compound	case	functional	remark	result
β-Si3N4(0001) with 6.0 NH2 and 6.0 NH per nm²	gain peak (mostly the antisymmetric deformation of CH3 bonded to Si) in the infrared difference spectrum (after less before, reacting groups only, field normal to the surface, 20 cm-1 line width) of the step N-H* + SiMe3Cl → N-SiMe3* + HCl, 1.5 nm² cell	r²SCAN+rVV10	such values missed their lab check in r2SCAN+rVV10; the product may have lower forms	harmonic wavenumber 1461 cm-1
interstitial N₂ in an amorphous In–Ga–Zn oxide with atomic ratio In:Ga:Zn = 3:2:1	at a site beside a void where it rests at charge 0 as an N2 molecule, with N bonded to no metal, and N bonded to no metal, Fermi level at the conduction band minimum, against N2 gas	DD-PBE0	a learned potential made the glass; not checked against measurements; without dispersion; one site in one model	formation energy (charge 0) 2.08 eV
single Mo atom on S-deficient freestanding monolayer 1T-HfS₂, one S atom removed from the top surface	-	RPBE on r²SCAN+rVV10 geometries	not checked against measurements; assumes that the spin changes freely	barrier to pass through the sheet from where it lands (from above) 2.28 eV; barrier to pass through the sheet from where it lands (from below) 2.50 eV
CH₃Br* decomposition to CH₃* + Br* on the Si termination of C49-TiSi₂(021) in the a < c < b cell setting	-	harmonic transition-state theory on optB88-vdW//rev-vdW-DF2	the same calculation in rev-vdW-DF2 missed its lab check on barriers	log10 of the forward rate constant in s⁻¹ (200 °C) 7.7; log10 of the forward rate constant in s⁻¹ (300 °C) 8.7; log10 of the forward rate constant in s⁻¹ (400 °C) 9.4; log10 of the backward rate constant in s⁻¹ (300 °C, per site at unit coverages) -9.6; log10 of the reaction probability per collision from the gas (300 °C) -3.3